Computed values

Tc on Hf's site in monoclinic HfO2 (space group P21/c) (net spin 2 μB at charge -1 and 1 μB at charge -2) was studied in r²SCAN (remark: such barriers missed their lab check, and real ones can be far lower), where its classical electron-capture energy barrier from the crossing of the configuration-coordinate curves, initial charge -1 equals 0.02 eV and its Marcus barrier height for electron trapping at the defect with charge -1 equals 0.02 eV.